Computed values

| formula | symmetry | case | method | remark | result |
|---|---|---|---|---|---|
| tetragonal MoSi2 | - | Zn-on-Mo substitution (Zn_Mo) | DFT (r2SCAN) | not checked against measurements | V_rel 3.4 Å³; rate of change of formation energy with (001) in-plane biaxial tensile strain -137 meV/%; dE_f/dε (uniaxial stress ∥ [100], tensile ε > 0) -52 meV/% |
| amorphous In-Ga-O with In:Ga = 1:1 | - | 21 non-hydroxyl O atoms (those within 4 Å of the defect) at an O vacancy holding two H (charge +2; as one H on metal and a hydroxyl; the missing O was bonded to 1 In and 2 Ga; nearest metals In at 2.0 Å, Ga at 2.2 Å, Ga at 2.2 Å, Ga at 3.2 Å and In at 3.3 Å) | DFT (r2SCAN) | not checked against measurements; a learned potential made the glass; the structure isn't a minimum in HSE06; without the cell's charged background, about 0.2 eV higher per unit of positive charge | average initial-state O 1s BE shift vs. the same atoms in the defect-free cell 0.16 eV |
| O2 interstitial in amorphous InGaZnO4 with a low mass density of 5.24 g cm⁻³ | - | void-adjacent site whose q = 0 configuration is triplet O2 with neither O metal-bound | HISS | a learned potential made the glass; not checked against measurements, and a related check on crystals missed; one site in one model | effective correlation energy U_eff -0.87 eV |
| amorphous Al2O3 surface at a coverage of 7.2 OH per nm² | - | C atom (in C2H5Zn; bonded to 3 H and C) of reacted ZnEt2 (split into C2H5Zn (on O) and C2H5 (on Al)), θ = 0.45 nm⁻² | HSE06 ΔSCF on r²SCAN+rVV10 geometries | its lab check passed, but had no case like this; one small patch, and a learned potential made the glass; the surface is metastable, as it has a lower form; other products may be lower | C 1s core ionization energy (relative to the vacuum level of the surface with no adsorbate, calibrated using one experimental peak) 289.51 eV |
| rock-salt MgO | - | (111) film at -1% biaxial strain, space group R-3m, pseudocubic axes a ≤ b ≤ c | DFT-LDA | not checked against measurements | lattice constant a 4.139 Å; b 4.139 Å; c lattice parameter 4.139 Å; V per formula unit 17.73 Å³; maximum absolute deviation of the lattice angles α, β, γ from 90° 0.5 ° |
| the gas-phase dissociation Cu(dmap)2⁺ → Cu(dmap)⁺ + dmap | - | dmap: 1-dimethylamino-2-propoxo | ωB97M-V//ωB97X-D3(BJ) | not checked against measurements | 0 K dissociation energy 4.02 eV |
| the gas-phase dissociation BH3(CO) → BH3 + CO | - | - | ωB97M-V//ωB97X-D3(BJ) | not checked against measurements | dissociation energy at 0 K 1.05 eV |
| thermal atomic layer deposition of ruthenium on Ru(0001) with (ethylbenzene)(1,3-butadiene)ruthenium (EBBDRu) as the precursor and O3 as the co-reactant | - | doses: 10 Pa for 2 s then 100 Pa for 10 s, with 5 s purges, PhEt: ethylbenzene | a mean-field microkinetic model on RPBE//rev-vdW-DF2 (worse than guessing on published processes) | this model missed its lab check; the precursor already loosens a ligand as it lands; the model has no sink for the precursor's carbon, so any that stays limits growth; self-limited growth | net per-cycle Ru growth at 200 °C 0.64 atoms/nm²; net per-cycle Ru growth at 300 °C 1.4 atoms/nm²; net per-cycle Ru growth at 400 °C 1.3 atoms/nm² |
| gaseous BCl2(OiPr)⁺ | - | doublet, cation of: dichloro(isopropoxy)borane | ωB97X-D3(BJ) | - | center-to-ligand d_min(B–Cl) 1.703 Å; longest centre–ligand distance r_max(B–Cl) 1.725 Å; distance between the boron and oxygen atoms 1.432 Å; angle between two B–Cl bonds 125 °; smallest chlorine–boron–oxygen angle 115 °; maximum Cl-B-O angle 120 ° |
| amorphous In-Ga-Zn oxide (In:Ga:Zn = 10:1:1) | - | O atom (bonded to 4 In; 3.74 Å from the defect) at interstitial H (charge -1; as a hydroxyl; nearest metals In at 2.6 Å, Ga at 2.6 Å, Ga at 2.8 Å, In at 2.8 Å and In at 3.1 Å) | DFT (r2SCAN) | not checked against measurements; a learned potential made the glass; it may ionize in a larger cell; metals trap two of the electrons, and in HSE06 such forms are almost never as stable as charge +1; includes a lasting rearrangement of the glass; without the cell's charged background, about 0.2 eV higher per unit of positive charge; with the core hole its sign may differ | O 1s binding energy shift without final-state effects, relative to the O average in the defect-free film 0.18 eV; O 1s BE shift (initial state only, same atom, defective minus pristine) -0.07 eV |
| gas-phase reaction SiCl3N(C(CH3)(NCH3))(CH3) → CH3NC(CH3)NCH2 + SiHCl3 | - | - | CCSD(T)//PBE0-D3(BJ) | not checked against measurements | reaction enthalpy at 298 K 202.9 kJ mol⁻¹ |
| homogeneous gas reaction NbI5 + SiF2 → Nb(SiF2I)I4 (bond insertion) | - | - | ωB97X-D3(BJ) | - | Nb–I distance in the product (broken bond) 3.13 Å; Nb–I Mayer bond order in the product (broken bond) 0.46; product Nb-Si bond length (bond formed by the reaction) 2.53 Å; Nb–Si Mayer bond order in the product (new bond) 0.96; product Si-I bond length (bond formed by the reaction) 2.45 Å; Si–I Mayer bond order in the product (new bond) 0.96 |
| alpha-quartz SiO2 | No. 154 | Ir-on-Si substitution (Ir_Si), spin-polarized, total moment 2 μB at charge state +1 and 3 μB at charge state 0, not the lowest-energy structure but a metastable one at charge state +1 | DD-r²SCAN | such values missed their lab check | structural relaxation energy of the q = +1 state from the atomic positions of the q = 0 state 1.28 eV; Huang-Rhys parameter for charge state +1, from the relaxed geometry of charge state 0 51; 1D effective phonon energy ħΩ, charge +1, +1/0 CCD 20 meV; structural relaxation energy of the q = 0 state from the atomic positions of the q = +1 state 1.40 eV; Huang-Rhys parameter for charge state 0, from the relaxed geometry of charge state +1 47; 1D effective phonon energy ħΩ, charge 0, +1/0 CCD 24 meV |
| T-phase (P42/nmc) Hf0.5Zr0.5O2 (001) film with 6 layers of metal ions and vacuum on both sides | - | indexed on a 3.6 × 3.6 × 5.2 Å cell, Hf and Zr in alternate planes, with 1 × (3 O replaced by 2 N) on each face per 26 Å² cell | HSE06 on r²SCAN+rVV10 geometries | not checked against measurements; the film left that phase as it relaxed, and what it became depends on the search | slab excess energy over the bulk crystal and isolated NH3 and H2O at 0 K, divided by the combined area of both faces 4.255 J/m^2; energy with respect to the bulk monoclinic (P21/c) phase and isolated NH3 and H2O molecules at 0 K 1259.0 meV per cation; ΔE per 3 O → 2 N substitution (vs. bare film, NH3 in, H2O out, negative if favorable) 4.731 eV; absolute vacuum-level difference between the two surfaces 0.00 eV |
| amorphous multicomponent oxide with In, Ga and Zn cations in a mole ratio of 2:2:1 | - | In atom (bonded to 6 O and 1 H; to 6 O without the defect; 2.08 Å from the defect) at interstitial H (charge -1; as H on metal; nearest metals Zn at 1.9 Å, In at 1.9 Å, In at 2.1 Å, In at 3.2 Å and In at 3.3 Å) | DFT (r2SCAN) | such values missed their lab check, which had only other elements; a learned potential made the glass; usually not the lowest form at this charge; the sign means little, as η is near 1 | ¹¹⁵In quadrupolar coupling constant C_Q -126 MHz; asymmetry ηQ of the quadrupole coupling tensor 0.91 |
| ZrO2 in the monoclinic P21/c structure, cation sublattice 12.5% occupied by Ta and 3.12% vacant to compensate the dopant charge | - | relaxed lattice parameters and positions (zero stress), one Zr27Ta4O64 SQS, no configurational averaging | r²SCAN+rVV10 | - | effective coordination number of tantalum 5.9; mean bond length of tantalum atoms 2.015 Å; effective coordination number of zirconium 6.7; mean bond length of zirconium atoms 2.138 Å; effective coordination number of oxygen 3.3; mean bond length of oxygen atoms 2.120 Å |
| wurtzite GaN alloyed with La at 8.33% of the cation sites | - | (0001) layer, -2% biaxial strain, one quasi-random Ga44La4N48 structure, lowest polarization-inversion path found with no constraint on the path, 48 formula units | DFT-LDA | not checked against measurements | ferroelectric switching barrier 94.0 meV per formula unit |
| In2O3 (Ia-3) with Ta on 3.12% of the In sites (9.5×10²⁰ cm⁻³) | - | periodic array of neutral dopants, site beside 6 O, at the undoped r2SCAN lattice, site symmetry 2, no spin-orbit coupling | DFT (r2SCAN) | not checked against measurements; another form is close in energy, and other methods may prefer it | mean energy of the lowest Ta d level in the conduction band (above the valence band edge) 4.24 eV; bottom of the lowest Ta d level in the conduction band (above the valence band edge) 3.99 eV; top of the lowest Ta d level in the conduction band (above the valence band edge) 4.37 eV; filling of the lowest Ta d level in the conduction band 0.0 %; share on Ta of the lowest Ta d level in the conduction band 53 % |
| O⁻ formation from gaseous SeOBr2 by electron-induced ion-pair dissociation, leaving SeBr2⁺ | - | - | r²SCAN-D4//ωB97X-D3(BJ) | not checked against measurements | thermochemical threshold at 0 K 11.10 eV |
| the gas-phase dissociative electron attachment e⁻ + GaMe(OEt) → GaMe + OEt⁻ | - | - | ωB97M-V//ωB97X-D3(BJ) | not checked against measurements | thermochemical threshold at 0 K 0.62 eV |
| Ti(NH)F2* → Ti(HF)NF* on N/Ti-terminated TiN(100) | - | - | optB88-vdW//rev-vdW-DF2 | the same calculation in rev-vdW-DF2 missed its lab check | activation energy from the adsorbed reactant 2.89 eV |
| the reaction Al(CH2CHCH2)(C2H5)* → Al(CH2CHCH2)* + C2H5* on Al/Ir-terminated IrAl(110) | - | - | harmonic transition-state theory on r²SCAN+rVV10//rev-vdW-DF2 | the same calculation in rev-vdW-DF2 missed its lab check on barriers | lg(k_fwd/s⁻¹) at 200 °C 1.6; lg(k_fwd/s⁻¹) at 300 °C 3.5; lg(k_fwd/s⁻¹) at 400 °C 4.8; log10(k_rev/s⁻¹) at 300 °C, per site at unit coverages 7.4 |
| 4H-SiC | No. 186 | Ti at an interstitial site (Ti_i), total spin moment of 1 μB in the +3 charge state and 2 μB in the +2 charge state | DFT (r2SCAN) | the carrier changes its orbital on the way; such barriers missed their lab check, and real ones can be far lower | activation barrier for capture of an electron at charge +3, Marcus model 2.41 eV; nonradiative hole capture barrier in the Marcus approximation, charge state +2 before capture 0.00 eV |
| borosilicate glass with 4 B per 15 Si and one extra Mo atom | - | averaged over cells with only the lowest-energy site of each counted | r²SCAN+rVV10 on r²SCAN geometries | not checked against measurements; the glass is a bond-switching model | (+2/+1) CTL above the VBM 1.92 eV; (+1/0) CTL above the VBM 3.83 eV |
| a-Si3N4 with 4.3 NH2/nm² and 4.3 NH/nm² | - | (benzene)(1,3-cyclohexadiene)ruthenium adsorbed on a full inhibitor layer of acetylacetone (enol) (bound by Hacac + NH2* → C5H7O2* + NH3; 3.4 per nm²), supercell area 1.16 nm², p_gas = 10 Pa | transition-state theory on r²SCAN+rVV10 | not checked against measurements; one patch of a glass that a learned potential made; the slab has a lower form; with estimated vibrations | lg θeq for molecular adsorption at 250 °C, with no reactions considered -8.9 |
| amorphous In-Zn-O with In:Zn = 5:1 | - | O atom (bonded to 3 In and 1 Zn at 2.14 to 2.22 Å), no defects, quench #2 | r²SCAN with semicore states | such values missed their lab check; a learned potential made the glass | C_Q (e²qQ/h) of ¹⁷O 1.83 MHz |
| bare Rh(111) | - | Ta atom (in C8H24N4Ta; bonded to 4 N, and to Rh of the surface) of reacted Ta(NMe2)5 (split into C8H24N4Ta (on Rh) and C2H6N (on Rh)), coverage 1.01 per nm² | RPBE ΔSCF on r²SCAN+rVV10 geometries | not checked against measurements; other products may be lower; less sure for a transition metal in a compound | core-level Ta 4f7/2 binding-energy shift (relative to Ta bonded to 5 N in gaseous Ta(NMe2)5, after adding the adsorbate-free surface's work function) -0.19 eV |
| gaseous 2,4-dimethyl-1,3-pentadiene (Hdmpd) | - | C atom (bonded to 3 C; the lower in binding energy of 2 such), isolated molecule | PBEsol ΔSCF on r²SCAN+rVV10 geometries | - | C 1s core-electron binding energy (CEBE) relative to vacuum after calibration to a single measured line 290.36 eV; C 1s BE shift from C with 4 bonded H neighbors in CH4 vapor -0.48 eV |
| CuAl2 | No. 140 | randomly distributed N interstitials, 11.9 defects per 100 lattice sites | DFT (PBEsol) | a cell changed shape, which a film might not allow | typical N–N nearest-neighbor distance 4.46 Å; typical separation of N from its nearest Cu neighbour 3.09 Å; typical separation of N from its nearest Al neighbour 1.87 Å; typical Cu–Cu nearest-neighbor distance 2.37 Å; typical separation of Cu from its nearest Al neighbour 2.52 Å; typical Al–Al nearest-neighbor distance 2.76 Å |
| RuAl | No. 221 | (320) facet, off-axis (110), non-reconstructed, step termination of second-lowest PBEsol energy at midpoint μ, min. coordination 8 at Ru, Al deficiency of 0.5 atoms/period after accounting for bulk and terraces | RPBE on rescaled PBEsol geometries | not checked against measurements | surface energy (chemical potentials midway between the pure elements' limits) 2.58 J/m^2 |
| amorphous multicomponent oxide with In, Ga and Zn cations in a mole ratio of 2:1:1 | - | 18 Zn atoms, no defects, quench #6 | DFT (r2SCAN) | such values missed their lab check; a learned potential made the glass | avg. ⁶⁷Zn QCC magnitude (C_Q, all sites) 24.5 MHz; mean absolute ⁶⁷Zn quadrupolar coupling constant C_Q over the 13 sites coordinated by 4 O atoms 25.8 MHz; mean absolute ⁶⁷Zn quadrupolar coupling constant C_Q over the 4 sites coordinated by 5 O atoms 13.2 MHz |
| gas-phase reaction Sn(OiPr)4 + H2S → Sn(OiPr)3(SH) + iPrOH | - | - | transition-state theory on r²SCAN-D4//PBE0-D3(BJ) | not checked against measurements; the barrier from the reactants' complex may be much higher | log10 of the pseudo-first-order rate coefficient (s⁻¹) at 200 °C under 100 Pa of the co-reactant 4.0; log10 of the pseudo-first-order rate coefficient (s⁻¹) at 300 °C under 100 Pa of the co-reactant 3.8; log10 of the pseudo-first-order rate coefficient (s⁻¹) at 400 °C under 100 Pa of the co-reactant 3.7 |